DFT results

Crystal; Symmetry; System; Method; Surface energy [J/m²]
YScO3; Pnma; (021) surface; r²SCAN; 1.63
YRbP₂O₇ (111) surface; P2₁/c, #14; -; r²SCAN; 0.66